Computed values

Q: What does PBEsol give for CdZn2Be3Se3Te3 (P31m)?
A: The enthalpy of formation is -0.50 eV atom⁻¹.

Q: What does r²SCAN give for the (010) surface of Pd4Ni2Ge2Si (Amm2) (21.7 Å film)?
A: The average nearest-neighbor distance ⟨dNN⟩ is 2.403 angstrom, the geometric slab thickness excluding atomic radii is 20.38 angstrom and the separation of the closest pair of atoms is 2.283 angstrom.

Q: What does HISS give for a (0001) film of RhIr2Mg6 (thickness ≈ 8 Å, indices referred to the ordered cell) (remark: doubtful)?
A: The WF is 3.24 eV.

Task: estimate the PBEsol result for TiHf2N (Immm).
Answer: volume per atom 15.8 Å3/atom

Q: What does r²SCAN give for a neutral Zn-on-Pt antisite (12-fold site) in Pt7ZnSi2 (I4/mmm) (30-atom cell)?
A: The mean density of states in a window of roughly ±0.4 eV centred on EF is 0.336 states/eV per atom.

Task: estimate the PBEsol result for HfRh3Ge2 (P63/mmc).
Answer: lowest optical-branch frequency at the BZ center (negative for an imaginary mode) 63.85 cm^-1

Task: estimate the r²SCAN result for the Cl_O defect in Sr3BaSb2O (I4mm) (1 of 5 replaced).
Answer: substitutional energy 2.74 eV

Task: estimate the PBEsol result for the CuCsF3(101) surface (P4/mbm) (thickness t = 8.4 Å) (remark: doubtful).
Answer: WF 5.36 eV